DFT results

hexafluoroacetylacetone (enol) adsorbed on bare β-Si3N4(0001), coverage 0.67 per nm², reacted: split into C5HO2F6 (on N and Si) and H (on N), 1 O-H bond opened | rev-vdW-DF2//r2SCAN+rVV10 (remark: not checked against measurements; the surface is metastable, as it has a lower form; other products may be lower) | reactive adsorption energy from the gas (negative if exothermic): -7.31 eV
H<sub>2</sub> on clean GaN(10-10), coverage 1.01 per nm², reacted: split into H (on N) and H (on Ga), 1 H-H bond opened | RPBE-D3//r2SCAN+rVV10 (remark: not checked against measurements; other products may be lower) | reactive adsorption energy from the gas (negative if exothermic): -1.30 eV
NH<sub>2</sub> on the α-Al<sub>2</sub>O<sub>3</sub>(0001) facet, hydroxylated with 5.1 terminal and 5.1 bridging OH per nm², coverage 0.73 per nm², reacted: NH3 (with H from the surface, unbound) | ωB97M-V//r2SCAN+rVV10 (remark: not checked against measurements; other products may be lower) | reactive adsorption energy from the gas (negative if exothermic): -1.41 eV